{"formula": "Cs2CuVS4", "sg": "Fddd", "case": "compare: mixture", "xc": "PBE", "DFT-PBE atomic volume [A^3/atom]": 30.76, "PBE formation energy [eV atom⁻¹]": -1.082}
{"formula": "RhSrC2", "sg": "Amm2", "xc": "r2SCAN", "density [g/cc]": 5.73, "energy relative to competing phases [meV per atom]": 27, "E_coh per atom [eV atom⁻¹]": 5.78, "Fermi-level density of states [per eV per atom]": 0.21}
{"formula": "potassium hexafluoroarsenate (KAsF6)", "sg": "R-3", "xc": "r2SCAN", "density [g/cc]": 3.43, "E_coh per atom [eV atom⁻¹]": 3.77}
{"formula": "PbRa4Te5", "sg": "I4/mmm", "xc": "HSE06", "calculated band-gap energy [eV]": 1.9}
{"formula": "Ru3HfB", "sg": "P4/mbm", "xc": "r2SCAN", "highest magnetic moment on any atom [μ_B]": 1.22, "saturation magnetic polarisation Js [T]": 0.00, "absolute DOS spin polarization at EF [%]": 0.0, "E(lowest non-FM order) − E(FM) [meV per magnetic atom]": -106}
{"formula": "TlHgCa3", "sg": "I4mm", "xc": "r2SCAN", "net spin moment [μ_B/atom]": 0.0}
{"formula": "CoLiSe", "sg": "Pmma", "xc": "r2SCAN", "E_form [eV atom⁻¹]": -0.6}
{"formula": "AgYTl2Te3", "sg": "P21/m", "xc": "HSE06", "calculated direct gap Eg^dir [eV]": 1.73}